Co(AsF6)2 (#2) | HSE06 | theoretical monolayer bandgap Eg 5.28 eV
Na2Pb2O3 (#12) | HSE06 | theoretical monolayer bandgap Eg 3.62 eV
RbWOBr4 (C2/m) | HSE06 | theoretical monolayer bandgap Eg 1.34 eV
Ag2OsBr6 (#148) | r2SCAN+rVV10 | theoretical monolayer bandgap Eg 0.40 eV | theoretical lowest single-layer direct bandgap 0.41 eV | theoretical energy gap of an isolated layer including spin–orbit effects 0.31 eV